Computed values

r2SCAN+rVV10 gives CuCl (I-4) a Cu EFG V$_{zz}$ of 5.42 10²¹ V/m², a field-gradient asymmetry (V$_{xx}$ − V$_{yy}$)/V$_{zz}$ at the Cu nucleus of 0.20, a ⁶³Cu nuclear quadrupole resonance frequency of 14.50 MHz and a quadrupolar coupling constant C$_{Q}$ of copper-63 of 28.81 MHz.

r2SCAN+rVV10 gives CuSeCl$_{7}$ (No. 1) a Cu EFG V$_{zz}$ of -13.98 10²¹ V/m², a field-gradient asymmetry (V$_{xx}$ − V$_{yy}$)/V$_{zz}$ at the Cu nucleus of 0.03, a ⁶³Cu nuclear quadrupole resonance frequency of 37.18 MHz and a quadrupolar coupling constant C$_{Q}$ of copper-63 of 74.35 MHz.

r2SCAN+rVV10 gives CuCl3 (P-1) a Cu EFG V$_{zz}$ of -14.15 10²¹ V/m², a field-gradient asymmetry (V$_{xx}$ − V$_{yy}$)/V$_{zz}$ at the Cu nucleus of 0.06, a ⁶³Cu nuclear quadrupole resonance frequency of 37.66 MHz and a quadrupolar coupling constant C$_{Q}$ of copper-63 of 75.27 MHz.

r2SCAN+rVV10 gives radium copper phosphide (RaCuP) (No. 194) a Cu EFG V$_{zz}$ of 12.75 10²¹ V/m², a field-gradient asymmetry (V$_{xx}$ − V$_{yy}$)/V$_{zz}$ at the Cu nucleus of 0.00, a ⁶³Cu nuclear quadrupole resonance frequency of 33.91 MHz and a quadrupolar coupling constant C$_{Q}$ of copper-63 of 67.82 MHz.

DFT (r2SCAN) gives Rb2NaCuS2 (C2/c) (element: Cu) a Cu EFG V$_{zz}$ of -11.66 10²¹ V/m², a field-gradient asymmetry (V$_{xx}$ − V$_{yy}$)/V$_{zz}$ at the Cu nucleus of 0.11, a quadrupolar coupling constant C$_{Q}$ of copper-63 of 62.04 MHz and a ⁶³Cu nuclear quadrupole resonance frequency of 31.08 MHz.

r2SCAN+rVV10 gives triclinic YCuW2O8 (P-1) a Cu EFG V$_{zz}$ of -8.44 10²¹ V/m², a field-gradient asymmetry (V$_{xx}$ − V$_{yy}$)/V$_{zz}$ at the Cu nucleus of 0.43, a ⁶³Cu nuclear quadrupole resonance frequency of 23.14 MHz and a quadrupolar coupling constant C$_{Q}$ of copper-63 of 44.91 MHz.

r2SCAN+rVV10 predicts that BaCuP (P63/mmc) has a Cu EFG V$_{zz}$ of 12.58 10²¹ V/m², a field-gradient asymmetry (V$_{xx}$ − V$_{yy}$)/V$_{zz}$ at the Cu nucleus of 0.00, a ⁶³Cu nuclear quadrupole resonance frequency of 33.46 MHz and a quadrupolar coupling constant C$_{Q}$ of copper-63 of 66.92 MHz.